First-principles data

crystal  system  functional  remark  E_B, positive when bound, relative to interstitial F 5.1 Å deep in amorphous InGaZnO4, E_F = E_VBM of amorphous InGaZnO4 [eV]
oxygen vacancy with incorporated fluorine near the interface between amorphous SiO2 and the amorphous InGaZnO4 beneath it  3.1 Å deep in a-InGaZnO4, measured from interface 2  DFT (r2SCAN)  one site in one model; a lower structure may be missing; not checked against measurements  2.32